Computed values

When In$_{2}$Te$_{2}$S$_{3}$ (C2/m, #12) is calculated with PET-MAD-S 1.6+D3(BJ) (machine-learned potential), the formation energy per atom is -0.41 eV per atom.
When the neutral tin self-interstitial (Sn$_{\mathrm{i}}$) in Pt$_{2}$Sn$_{3}$S$_{10}$ (P$\bar{3}$m1, #164) (45-atom cell) is calculated with rev-vdW-DF2 (remark: doubtful), the M$_{tot}$ per cell is 0.003 μ_B.